When In2Al3GaP4Sb2 (#8) is calculated with rSCAN (remark: doubtful: it includes the strain energy of another functional's geometry), the energy of mixing from InGa2P2Sb and InAl2P2Sb in the Cm structure is 1.597 meV/atom.